When a neutral Cl-site vacancy in TiClI2 in Ama2, #40 (32-atom cell) is calculated with r2SCAN+D3(BJ), the DOS near E_F (about ±0.4 eV) is 0.402 states/eV per atom, the spin polarization near the Fermi level is 87.78 %, the net μ_spin per cell is 9 μB and the largest local magnetic moment (spin contribution) is 1.060 μB. When a neutral Ru-site vacancy (site 1 of 2) in VWRu6 in P-6m2, #187 (24-atom cell) is calculated with GGA-PBEsol, the DOS near E_F (about ±0.4 eV) is 1.078 states/eV per atom. We ran GGA-PBEsol on a Zn dopant on an Al site (site 3 of 4) in Ru5Rh2Al7 in P2/m, #10 (1 in 14) and found that its DOS near E_F (about ±0.4 eV) is 0.650 states/eV per atom. We ran DFT-LDA on SnGe15 in P-42m, #111 and found that its DOS near E_F (about ±0.4 eV) is 0.059 states/eV per atom. When a neutral Sr-site vacancy in SrRu2IrGa4 in R-3m, #166 (32-atom cell) is calculated with HSE06 hybrid DFT, the DOS near E_F (about ±0.4 eV) is 0.439 states/eV per atom. When a Ge dopant on a Si site in La2AlSi in Pmc21, #26 (1 in 8) is calculated with GAM, the DOS near E_F (about ±0.4 eV) is 1.062 states/eV per atom. We ran HSE12s on a neutral Si-site vacancy (site 5 of 5) in Si5C in Cmc21, #36 (60-atom cell) (remark: doubtful: the average over energy may be far from the value at the Fermi level itself, and can even change the other way) and found that its DOS near E_F (about ±0.4 eV) is 0.029 states/eV per atom. When Sc2AlSi2 in P4/mbm, #127 is calculated with r2SCAN meta-GGA, the DOS near E_F (about ±0.4 eV) is 0.347 states/eV per atom, the VRH shear modulus G is 79.55 GPa, the isotropic Young's modulus in the Voigt–Reuss–Hill (VRH) scheme is 191.4 GPa, the single-crystal elastic constant C11 is 194.7 GPa, the single-crystal elastic constant C12 is 69.19 GPa and the single-crystal elastic constant C13 is 65.80 GPa. We ran MS2 on a P dopant on a C site in TaMoCN in P-3m1, #164 (1 in 8) and found that its DOS near E_F (about ±0.4 eV) is 0.322 states/eV per atom. We ran HSEsol on a neutral C interstitial in SrAu2Ga2 in P4/nmm, #129 (30-atom cell) and found that its DOS near E_F (about ±0.4 eV) is 0.330 states/eV per atom. When InAl3N3P in P3m1, #156 is calculated with r2SCAN+SOC, the DOS near E_F (about ±0.4 eV) is 0.062 states/eV per atom. When a vanadium dopant on a Ti site in ZrTiCu in P4/nmm, #129 (1 in 8) is calculated with HISS, the DOS near E_F (about ±0.4 eV) is 0.485 states/eV per atom.